First-principles data

- LiMn2AgSb2 in P4222: r²SCAN maximum local magnetic moment 4.28 μB, magnetisation μ0M 0.00 T, energy of the lowest non-ferromagnetic order relative to the ferromagnetic state -223 meV per magnetic atom
- cubic TaRuSb in F-43m, #216: r²SCAN theoretical density 11.51 g/cm^3, signed distance to the hull of all other phases (positive above) -150 meV per atom, E_coh per atom 6.06 eV/atom
- tetragonal V2CoB2H in P4/mbm, #127: r²SCAN mean atomic volume 8.0 A^3/atom
- hexagonal MgTiO2 in P63/mmc, #194: r²SCANh E_f -2.86 eV/atom